DFT (PBEsol) predicts that Fe1 Ni2 Pt2 [C2/m] has a volume of 12.8 Å³/atom.

DFT-LDA gives SrIr2In2 [I4/mmm] (remark: without LO-TO splitting) a maximum zone-center phonon frequency (no LO-TO splitting) of 225 cm-1.

HSE06 hybrid DFT predicts that C2 Ta2 Ti1 [Immm] (remark: without LO-TO splitting) has a maximum zone-center phonon frequency (no LO-TO splitting) of 690 cm-1.

HSE06 hybrid DFT predicts that wolframite-type scandium orthotantalate [P2/c] (+1.5% (010) biaxial strain) has a longest Sc bond length in the first coordination shell of 2.166 Å and a strain component in the direction normal to (010) of -1.393 %.

BEEF-vdW gives Ag1 Au2 Ge1 Sr1 [Imm2] a volume of 23.9 Å³/atom.

PET-OMat-S (machine-learned potential) gives Zr2TiAu [P4/mmm] (-0.8% biaxial strain in the (100) plane) an E<sub>strained</sub> − E<sub>unstrained</sub> of 1.467 meV/atom and a mean biaxial stress (tension positive) of -1.465 GPa.

DFT (PBEsol) predicts that LiTaF<sub>6</sub> (lithium hexafluorotantalate) [Fm-3m] has a wavenumber of the lowest-lying optical phonon at the Brillouin zone centre (negative if imaginary) of 13.20 cm-1.

r2SCAN meta-GGA gives As1 Ga2 O8 Ta1 [Cmmm] (-1.2% (010) biaxial strain) an E<sub>strained</sub> − E<sub>unstrained</sub> of 5.965 meV/atom and a mean biaxial stress (tension positive) of -8.007 GPa.

r2SCAN+SOC predicts that In4NAs3 [P3m1] has a DOS near E<sub>F</sub> (about ±0.2 eV) of 0.068 states/eV per atom.

PET-OMat-S (machine-learned potential) predicts that Fe7 N2 Ni1 [I4/mmm] has a volume of 10.7 Å³/atom.

DFT-LDA predicts that Cl6 K1 Mg1 P1 [P312] has an electron band mass of 1.54 m₀.

r2SCAN meta-GGA gives CdSnSSe [P-6m2] a wavenumber of the lowest-lying optical phonon at the Brillouin zone centre (negative if imaginary) of 27.53 cm-1.

r2SCAN meta-GGA gives Cd1 Hg2 Se3 [Cmc2<sub>1</sub>] a volume of 29.3 Å³/atom.

EAM (force field) gives Ag1 Au2 [Immm] (remark: without LO-TO splitting) a maximum zone-center phonon frequency (no LO-TO splitting) of 146 cm-1.

PET-OMat-S (machine-learned potential) gives V3 W5 [Im-3m] (-0.75% (110) biaxial strain) an E<sub>strained</sub> − E<sub>unstrained</sub> of 1.793 meV/atom and a mean biaxial stress (tension positive) of -2.600 GPa.

DFT-LDA gives Cu1 La1 O2 [P6<sub>3</sub>/mmc] an electron band mass of 0.92 m₀.